DFT results

crystal & system & theory & remark & average out-of-plane polar cation–anion displacement in the bulk [angstrom] \\
\hline
a shorted capacitor of polar (Pca21) Hf0.5Zr0.5O2 (111) between Ru(0001) electrodes & 6 cation planes thick, ordered alloy, hcp Ru strained to fit the film, single domain, polarization counted from cubic fluorite, with Ga in place of all the outermost cations and 1/2 O removed for each outermost cation at its top interface, polarized toward the top interface & r2SCAN+rVV10 & not checked against measurements & 0.17 \\